DFT results

oxygen vacancy near the Al₂O₃/In₀.₅Ga₀.₅As(110) interface, 3.3 Å into the amorphous Al2O3 from interface 2, the lower (110) face of In0.5Ga0.5As against Al2O3, at a site bonded to 3 Al; TASK (remark: one site in one model; shallow levels aren't counted); thermodynamically stable charge state for all Fermi levels in the In₀.₅Ga₀.₅As gap: 0.00 e